DFT results

Sb4O2S2TeSe [Cm]
functional: rev-vdW-DF2
shear modulus (Hill average): 17.32 GPa
Young's modulus (Hill average): 42.84 GPa
highest zone-centre vibration of the computed cell: 563.0 cm⁻¹
energy of mixing from Sb2OSSe and Sb2OSTe in the C2/m structure: 3.072 meV/atom
Poisson's ratio (Hill average): 0.237

C54 TiSi2 [Fddd], Li substituting for Ti, 8.33% Li
functional: DFT-r2SCAN
lattice constant a: 4.764 Å
lattice constant b: 8.231 Å
lattice constant c: 8.556 Å
mean distance from the doped site to its 10 nearest neighbours: 2.697 Å
change in volume per atom: 0.113 %

La2O [P4/mmm]
functional: r2SCAN+rVV10
density of states within about 0.4 eV of the Fermi level: 0.861 states/eV per atom

CaSnF6 [Fm-3m], In substituting for Sn, 1 in 4
functional: BEEF-vdW
calculated widest gap near the Fermi level: 5.521 eV
calculated gap between filled and empty levels: 0.000 eV

BaTl2MoWO8 [R3m]
functional: DFT-r2SCAN
mean electron mass: 1.72 m_e

Hf2AsP [R3m]
functional: TM
density of states within about 0.4 eV of the Fermi level: 0.194 states/eV per atom

WSSe [Pnnm], nanosheet, layer count 2
functional: mTASK
ionization energy: 5.09 eV

Ta2MoSi2C5 [P3m1], B on the Si site (B_{Si}) (site 1 of 2), 1 out of 8
functional: DFT-PBEsol
density of states within about 0.4 eV of the Fermi level: 0.439 states/eV per atom

Ta2NbRh2Co7 [P4mm], neutral Ta-on-Nb antisite, 48-atom cell
functional: TM
density of states within about 0.4 eV of the Fermi level: 0.850 states/eV per atom

Ca2IrNi4Sb3 [C222], As on the Sb site (As_{Sb}) (4-fold site), 1 out of 9
functional: DFT-HSE06
remark: doubtful: it includes the strain energy of another functional's geometry
substitution energy: 0.01 eV

HfZr2MoN4 [P3m1], P substituting for N (next to 3 Hf and 3 Mo), 1 in 16
functional: DFT-r2SCAN
remark: doubtful: two programs disagree under PBEsol
substitution energy: 1.49 eV

K2PtSb2 [Cmcm]
functional: PET-MAD-S 1.6 (machine-learned potential)
bulk modulus: 18 GPa

Zr2TiRuN4(010) [P21/m], 6.4 Å thick film
functional: DFT-r2SCAN
density of states within about 0.2 eV of the Fermi level: 0.286 states/eV per atom

CoPt2Ni3(010) [Cm], 5.3 Å thick film
functional: DFT-r2SCAN
remark: doubtful: the cells may differ in a second way, such as a distortion that only some of them made, so their differences needn't come from the stated change
net moment: 0.91 μB/atom

Mg5CdS6(010) [C2/m], 16.6 Å thick film
functional: DFT-r2SCAN
electron affinity: 3.13 eV

TiAg2Al(110) [P4/mmm], 4.2 Å thick film
functional: DFT-PBEsol
work function: 4.30 eV

SrScCuSeTe2(110) [Cmcm], 11.9 Å thick film
functional: DFT-PBEsol
ionization energy: 4.59 eV

RuRh2Co [R-3m]
functional: DFT-PBEsol
lattice constant a: 2.639 Å
lattice constant c: 25.54 Å
density: 11.83 g/cm³
mean distance to the nearest neighbour: 2.590 Å
shortest distance between two atoms: 2.574 Å

Pd2Au2AgCu2(001) [C2/m], 11.8 Å thick film
functional: DFT-HSE06
remark: doubtful: it includes the strain energy of another functional's geometry
surface energy: 1.24 J/m2

Sn8Bi2AsP3 [Pm]
functional: MACE-MPA-0 (machine-learned potential)
remark: doubtful: it relaxed to a cell whose proportions differ from the given one's by over 8%
energy of formation: 0.02 eV/atom

Zr3Al2O [P4132], S substituting for O, 1 in 4
functional: WC
remark: doubtful: it includes the strain energy of another functional's geometry
substitution energy: 2.47 eV

TaRh2 [Cmcm], (001) surface, 7.8 Å film
functional: HISS
remark: doubtful: it includes the strain energy of another functional's geometry
surface energy: 2.82 J/m2

LaIrAl6 [P4/mmm], neutral Al self-interstitial (Al_{i}), relative to the pure elements, supercell of 32 atoms
functional: DFT-PBEsol
defect formation energy: 0.49 eV

Sc2Ga2AlN5 [C2/m], C on the N site (C_{N}) (next to 4 Ga and 2 Sc), 1 out of 15
functional: DFT-r2SCAN
lattice constant a: 10.09 Å
lattice constant b: 3.024 Å
lattice constant c: 7.476 Å
mean distance from the doped site to its 6 nearest neighbours: 2.175 Å
change in volume per atom: 1.484 %

FeCuO [P4/nmm], sheet, 1 layer
functional: MVS
remark: not the ground state
work function: 4.32 eV

SrBi2O6 [P-31m], Ru substituting for Bi, 6.25% Ru
functional: DFT-PBEsol
remark: doubtful
calculated widest gap near the Fermi level: 0.670 eV
lab value: undoped SrBi2O6 (P-31m): optical gap 2.0 eV (diffuse reflectance)

WRu6Al5 [Cmmm]
functional: WC
density of states within about 0.4 eV of the Fermi level: 0.534 states/eV per atom

InGa3BP5 [Cm]
functional: DFT-PBEsol
volume: 19.3 Å³/atom

MgCdZn3O5 [Cm], neutral O vacancy (site 4 of 5), 30-atom cell
functional: DFT-r2SCAN
mean outward shift of the defect site's first shell of neighbours: -0.188 Å
largest shift of a host atom: 0.419 Å

Pd11PtAl4 [Amm2]
functional: WC
density of states within about 0.4 eV of the Fermi level: 0.619 states/eV per atom

CoNiSn4 [R-3m], (11-20) surface, 6.5 Å film
functional: DFT (LDA)
remark: doubtful
density of states within about 0.2 eV of the Fermi level: 0.768 states/eV per atom

SnSi11 [C222], neutral Sn-on-Si antisite (site 2 of 5), 48-atom cell, Si-rich
functional: DFT (LDA)
remark: doubtful: it includes the strain energy of another functional's geometry
defect formation energy: -0.26 eV